First-principles data

| compound | symmetry | functional | result |
|---|---|---|---|
| monoclinic Au2Fr2P2Se6 | C2/m | r2SCAN+rVV10 | theoretical minimum direct band gap 1.32 eV; bandgap calculated with spin–orbit coupling (SOC) 1.30 eV; theoretical minimum direct band gap with spin-orbit coupling 1.30 eV |
| tetragonal CeCsTe4 | P4/nbm | hybrid DFT (HSE06) | theoretical minimum direct band gap 1.76 eV |